First-principles data

Hf$_3$TaFe$_7$Be (P3m1); DFT-r2SCAN; density: 11.16 g/cm³; energy above competing phases: 35 meV/atom; cohesive energy: 5.50 eV/atom; states at Fermi level: 0.56 per eV per atom